Computed values

H at the Σ3 (112)[1-10] symmetric tilt grain boundary in fcc Rh (one solute atom per 0.71 nm²) was studied in RPBE (remark: the same calculation in r2SCAN missed its lab check), where its min E_seg vs. interstitial solute in bulk Rh (E_seg < 0: segregation favored) equals -0.22 eV.